DFT results

According to hybrid DFT (HSE06), Cs3RbK2As2 [P3m1] has a theoretical electronic band gap of 0.6 eV.
According to DFT (r2SCAN), Ni2IrCoHf2Si6 [R3m] (superlattice with a 2 + 2 repeat) has a crystallographic density Dx of 8.237 g/cm^3, a mean nearest-neighbour distance of 2.370 Å, a lattice constant a of 3.922 Å, a c-axis lattice parameter of 81.18 Å, a mean bond length at the Co site for 8-fold coordination of 2.391 Å and a mean bond length at the Ir site for 8-fold coordination of 2.495 Å.